Computed values

r²SCAN gives Ba1 Ga2 Ge2 O8 (space group #15) a density-of-states mass of conduction electrons of 0.41 m₀, a 300 K effective density of conduction-band states NC of 6.7e+18 cm^-3, an energy separation to the next conduction band of 1.51 eV, a hole effective mass mp* of 28 m₀, a density of states effective mass of holes of 18 m₀ and a VB effective density of states at room temperature of 1.9e+21 cm^-3.
r2SCAN+U predicts that alluaudite-type AgCo3(HPO4)2(PO4) has a density-of-states mass of conduction electrons of 21 m₀, a 300 K effective density of conduction-band states NC of 2.4e+21 cm^-3, an E(next same-spin CB) − E(lowest CB) of 0.00 eV, a separation between the spin-up and spin-down conduction band minima of 0.12 eV, a hole effective mass mp* of 10 m₀ and a density of states effective mass of holes of 7.7 m₀.
r²SCAN gives HfH2S (space group R3m) a density-of-states mass of conduction electrons of 2.4 m₀, a 300 K effective density of conduction-band states NC of 9.6e+19 cm^-3, an energy separation to the next conduction band of 0.00 eV, a hole effective mass mp* of 0.25 m₀, a density of states effective mass of holes of 0.66 m₀ and a VB effective density of states at room temperature of 1.3e+19 cm^-3.
r2SCAN+rVV10 gives I6 Na2 Np1 Rb1 (space group #146) a density-of-states mass of conduction electrons of 19 m₀, a 300 K effective density of conduction-band states NC of 2.1e+21 cm^-3, an E(next same-spin CB) − E(lowest CB) of 0.06 eV, a separation between the spin-up and spin-down conduction band minima of 0.81 eV, a hole effective mass mp* of 13 m₀ and a density of states effective mass of holes of 5.6 m₀.